Computed values

SiMe4 adsorbed on fluorinated rutile TiO2(110), with 5.2 terminal F and 5.2 bridging F per nm², coverage 0.87 × 10¹⁴ cm⁻², molecular state by ωB97M-V//r2SCAN+rVV10 (remark: not checked against measurements; depends on the slab's thickness; the surface is metastable, as it has a lower form) => adsorption energy, defined as E(adsorbate/surface) − E(surface) − E(free adsorbate) -0.38 eV
hafnon (HfSiO₄), silicon-silicon pair (Si_Hf–Si_Hf), defect charge -1, electron spin 1/2, point symmetry ~C1 by PBEsol on HSE06 geometries (remark: this charge is never the stable one) => total spin population on the Hf atoms 0.00 electrons, total spin population on the O atoms 0.39 electrons, total spin population on the Si atoms 0.60 electrons
N₂O(ads) on PF₃-precovered Rh(111) with a PF₃ areal density of 3.0 × 10^14 cm⁻², lateral cell area: 1.01 nm² by r2SCAN+rVV10//rev-vdW-DF2 (remark: the same calculation in rev-vdW-DF2 missed its lab check on clean surfaces; the slab's lower magnetic state isn't used) => energy of adsorption (negative = exothermic) -0.64 eV, shift in adsorption energy vs. the clean surface (positive if weaker) 0.15 eV
SiO₂ on a 4H-SiC(1-100) substrate, Si atom (bonded to 1 H at 1.74 Å and 4 C at 1.89 to 1.95 Å; bonded to the added H; 4.7 Å into the 4H-SiC from the interface) at interstitial H (charge -1; 5.5 Å into the 4H-SiC from the interface) in a stack by HSE06 ΔSCF (remark: atoms' shifts narrowly missed their lab check; one small model of the interface; the frozen core made Si's shifts 12% too large in test molecules) => Si 2p binding energy minus its average over interior sites of the 4H-SiC without the defect -0.66 eV
a-In-Ga-O (cation ratio In:Ga = 2:1), O atom (bonded to 3 In; 3.11 Å from the defect) at an O vacancy holding two H (charge +2; as one H on metal and a hydroxyl; the missing O was bonded to 2 In and 1 Ga; nearest metals Ga at 1.9 Å, In at 2.2 Å, In at 2.2 Å, In at 3.4 Å and In at 3.7 Å) by r2SCAN (remark: such values missed their lab check; a learned potential made the glass) => ¹⁷O NMR quadrupolar coupling parameter C_Q 3.34 MHz, EFG tensor asymmetry 0.30
H/Ru(0001) (1 ML, fcc hollow), O atom (in a molecule with no bond to the surface; bonded to C and Hf; O-C 1.39 Å, O-Hf 1.93 Å; one of 3 alike) of intact adsorbed Hf(OMe)4, at a coverage of 0.99/nm² by RPBE ΔSCF on r2SCAN+rVV10 geometries (remark: its lab check passed, but had no case like this; the hole is probably overscreened in this small cell) => O 1s core-level binding energy relative to EF (calibrated against one experimental peak) 531.03 eV
bare Ir(111) slab, Al atom (bonded to H and 2 C) of intact adsorbed AlHMe2, at a coverage of 0.98/nm² by PBEsol ΔSCF on r2SCAN+rVV10 geometries (remark: its lab check passed, but had no case like this; its calibration, in a metal, may not carry over; at best metastable, as a reacted form is lower; a charge-transfer final state, so the main line may lie higher) => Al 2p3/2 core-level binding energy relative to EF (calibrated against one experimental peak) 73.16 eV
Si, gallium-gold pair (Ga_Si–Au_Si), charge -1, spin 1/2, about Cs symmetry, nucleus: Si with 4 Si at 2.36 Å, 3.83 Å from the atom with the most spin, mean of 2 alike by DD-PBE0 on HSE06 geometries (remark: the isotropic part lacks core polarization) => isotropic part of the ²⁹Si hyperfine tensor -25.1 MHz, axial component b of the ²⁹Si hyperfine tensor (A∥ = a + 2b) -4.10 MHz
fragmentation of gaseous Ru(PF₃)₅ into Ru(PF₃)₄ and PF₃⁻ upon electron capture by B2GP-PLYP-D3(BJ)//ωB97X-D3(BJ) (remark: not checked against measurements) => thermochemical threshold at 0 K 2.39 eV
non-crystalline Al₂O₃ carrying 7.2 fluorine atoms per nm² of surface, O atom (bonded to Ru, and to Al of the surface) of intact adsorbed RuO4, at a coverage of 0.90/nm² by r2SCAN+rVV10 (remark: one small patch, and a learned potential made the glass; the surface is metastable, as it has a lower form) => internuclear distance of the oxygen-ruthenium bond 1.73 Å, r(O_ads–Al_surf) 1.98 Å, height relative to the topmost heavy atom of the surface before adsorption 0.1 Å
the first transition state in the aqueous oxidation of the Si-Ge bond of Si(GeH3)2(OH)-GeH3 (a cluster model of SiGe) by H2O2 with F⁻, 3 further explicit waters, etchant at 1 mol/L, its parts already together, multistep oxidation; at this point: Si-O forms and H transfer by ωB97M-V/SMD//B3LYP-D4 => Si-Ge WBO (bond to leaving group) 0.92, intrinsic atomic orbital partial charge on the central silicon atom 0.75 e, IAO charge q(Ge) of the leaving atom 0.17 e, Wiberg bond order (WBO) of the forming silicon–oxygen bond 0.20
a-Ga-Zn-O (cation ratio Ga:Zn = 1:5), O atom (bonded to 1 Ga and 3 Zn; to 1 Ga and 2 Zn without the defect; 3.49 Å from the defect) at interstitial H (charge -1; as a hydroxyl; nearest metals Zn at 2.4 Å, Zn at 2.5 Å, Zn at 2.5 Å, Zn at 2.6 Å and Ga at 2.8 Å) by r2SCAN (remark: not checked against measurements; a learned potential made the glass; metals trap two of the electrons, and in HSE06 such forms are almost never as stable as charge +1; includes a lasting rearrangement of the glass; without the cell's charged background, about 0.2 eV higher per unit of positive charge; with the core hole its sign may differ) => initial-state ΔBE(O 1s) vs. the O mean in the defect-free film 0.34 eV, ΔEB(O 1s, initial state) with respect to the same site in the defect-free cell 0.44 eV